With r2SCAN meta-GGA, we obtain for monoclinic Al2 Ga1 In1 O6 (space group C2/c) an average Bader charge of In of 1.99 e, an average Bader charge of Ga of 1.92 e, an average Bader charge of Al of 2.58 e and an average Bader charge of O of -1.51 e. Calculations on Ag2MnSiSe4 (space group I-42m) with r²SCAN+rVV10 yield an average Bader charge of Ag of 0.33 e, an average Bader charge of Mn of 1.14 e, an average Bader charge of Si of 2.19 e and an average Bader charge of Se of -1.00 e. With r²SCAN+U+rVV10, we obtain for monoclinic Cl4 Cu1 Rb1 Tl1 (space group P2_1/m) an average Bader charge of Rb of 0.86 e, an average Bader charge of Tl of 0.79 e, an average Bader charge of Cu of 0.94 e and an average Bader charge of Cl of -0.65 e. Calculations on orthorhombic La1 Rh2 Y2 (space group Cmcm) with r2SCAN meta-GGA yield an average Bader charge of La of 1.19 e, an average Bader charge of Y of 1.48 e and an average Bader charge of Rh of -2.08 e. Calculations on Ag2Be2F7 (space group C2/m) with r2SCAN meta-GGA yield an average Bader charge of Ag of 1.09 e, an average Bader charge of Be of 1.78 e and an average Bader charge of F of -0.82 e. Calculations on tetragonal C3 La2 Rh5 (space group P4/mbm) with r2SCAN meta-GGA yield an average Bader charge of La of 1.67 e, an average Bader charge of Rh of -0.23 e and an average Bader charge of C of -0.73 e. With r2SCAN meta-GGA, we obtain for orthorhombic Ni2 Y2 Zn1 (space group Immm) an average Bader charge of Y of 1.50 e, an average Bader charge of Ni of -1.19 e and an average Bader charge of Zn of -0.62 e. With r2SCAN meta-GGA, we obtain for rhombohedral Ca2 Hg1 O6 Os1 (space group R3) an average Bader charge of Ca of 1.61 e, an average Bader charge of Hg of 0.90 e, an average Bader charge of Os of 2.55 e and an average Bader charge of O of -1.11 e. With r²SCAN+rVV10, we obtain for Y2(CO3)2(C2O4)·2H2O (space group Cmcm) an average Bader charge of Y of 2.35 e, an average Bader charge of H of 0.65 e, an average Bader charge of C of 2.07 e and an average Bader charge of O of -1.30 e. With r²SCAN+U, we obtain for tetragonal Al1 Cr1 Ir1 O6 (space group P4_2nm) an average Bader charge of Al of 2.59 e, an average Bader charge of Cr of 2.02 e, an average Bader charge of Ir of 2.16 e and an average Bader charge of O of -1.13 e. Calculations on MgHf2Zr3N6 (space group C2/m) with r2SCAN meta-GGA yield an average Bader charge of Mg of 1.73 e, an average Bader charge of Hf of 2.17 e, an average Bader charge of Zr of 1.99 e and an average Bader charge of N of -2.01 e. With r²SCAN+rVV10, we obtain for C15H15F2NO3 (space group P-1) an average Bader charge of C of 0.36 e, an average Bader charge of H of 0.07 e, an average Bader charge of O of -1.21 e, an average Bader charge of N of -1.32 e and an average Bader charge of F of -0.69 e. With r²SCAN+U, we obtain for tetragonal Ni1 O4 Ti1 Zn1 (space group P4_122) an average Bader charge of Zn of 1.36 e, an average Bader charge of Ni of 1.31 e, an average Bader charge of Ti of 2.38 e and an average Bader charge of O of -1.26 e. With r2SCAN meta-GGA, we obtain for Mg3Ag4Al (space group I4/mmm) an average Bader charge of Mg of 1.57 e, an average Bader charge of Ag of -1.38 e and an average Bader charge of Al of 0.83 e. Calculations on hexagonal N3 Ru1 Sr3 (space group P6_3/m) with r2SCAN meta-GGA yield an average Bader charge of Sr of 1.38 e, an average Bader charge of Ru of 0.58 e and an average Bader charge of N of -1.50 e. With r2SCAN meta-GGA, we obtain for ScZrIrZn (space group F-43m) an average Bader charge of Sc of 1.60 e, an average Bader charge of Zr of 1.54 e, an average Bader charge of Ir of -2.50 e and an average Bader charge of Zn of -0.64 e.